Q: What does transition-state theory on rev-vdW-DF2//r2SCAN+rVV10 give for the reaction Mg-O-H* + HfCl4 → Mg-O-HfCl3* + HCl (next cycle's ligand exchange; following O-H* + MgCp2 → O-Mg(C5H5)* + CpH and then O-Mg(C5H5)* + H2O → O-Mg(OH)* + CpH; the grafted Mg is bonded to two O and one OH of the surface) on α-cristobalite SiO2(101) with 4.9 single silanols per nm² (1.63 nm² cell) (remark: r2SCAN+rVV10 missed its lab check on barriers; other bonds change too; the products lie above the transition state; the reference surface relaxed to a lower form)?
A: The log₁₀ of the first-order rate constant for reaction from the adsorbed state, in s⁻¹, at 100 °C is -7.0, the log₁₀ of the first-order rate constant for reaction from the adsorbed state, in s⁻¹, at 200 °C is -2.6, the log₁₀ of the first-order rate constant for reaction from the adsorbed state, in s⁻¹, at 300 °C is 0.2 and the log₁₀ of the first-order rate constant for reaction from the adsorbed state, in s⁻¹, at 400 °C is 2.2.

Q: What does transition-state theory on rev-vdW-DF2//r2SCAN+rVV10 give for the reaction H* + H* → H2(g) (recombinative desorption; both atoms leave one Ge atom) with both atoms from the first of two neighbouring top atoms that aren't dimerised (GeH-H and GeH-H) on hydrogen-terminated Si(001)-2×1 surface (2.36 nm² slab cell) (remark: r2SCAN+rVV10 missed its lab check on barriers)?
A: The base-10 logarithm of the barrier-crossing rate constant in s⁻¹ at 400 °C is 2.7, the base-10 logarithm of the barrier-crossing rate constant in s⁻¹ at 600 °C is 5.2, the base-10 logarithm of the barrier-crossing rate constant in s⁻¹ at 800 °C is 6.8 and the base-10 logarithm of the barrier-crossing rate constant in s⁻¹ at 1000 °C is 7.9.

Q: What does transition-state theory on r2SCAN+rVV10 give for the reaction AsH2C(CH3)3(g) → AsHC(CH3)3* + H* (dissociative adsorption) at neighbouring atoms of two dimers in one row (bare Ge and bare Ge) on clean Si(001) 2×1 (2.36 nm² slab cell) (remark: this method missed its lab check on barriers; the path was followed in a higher electronic state)?
A: The log₁₀ of the first-order rate constant for reaction from the adsorbed state, in s⁻¹, at 400 °C is 8.8, the log₁₀ of the first-order rate constant for reaction from the adsorbed state, in s⁻¹, at 600 °C is 9.8, the log₁₀ of the first-order rate constant for reaction from the adsorbed state, in s⁻¹, at 800 °C is 10.3 and the log₁₀ of the first-order rate constant for reaction from the adsorbed state, in s⁻¹, at 1000 °C is 10.8.